Computed values

| Crystal | Space group | System | Method | Remark | E_form [eV] |
|---|---|---|---|---|---|
| Ga4Al4N7P | Cm, monoclinic | neutral Al vacancy (V_{Al}) (site 2 of 4), 32-atom cell, from the pure elements | DFT (r2SCAN) | doubtful: a label or description may not fit the structure that was computed | 3.2 |